Computed values

ordered InP0.5Sb0.5 (Cm) by PET-OMat-S (machine-learned potential) (remark: doubtful: it relaxed to a cell whose proportions differ from the given one's by over 8%) → formation energy 0.1 eV/atom
ordered InTe0.5Se0.5 (Cm), Cm ordered phase, 48% dissimilar pairs by MACE-MPA-0+D3(BJ) (machine-learned potential) → formation energy -0.4 eV/atom
Ge3Si3N8 (C2), -4.5% uniaxial strain along [001], other dimensions held by PBEsol (remark: doubtful) → hole mass (harmonic mean over directions) 1.277 m_e, energy relative to the unstrained cell 23.16 meV/atom
Pt2CuAl6 (I4/mmm) by PBE → volume 17 Å³/atom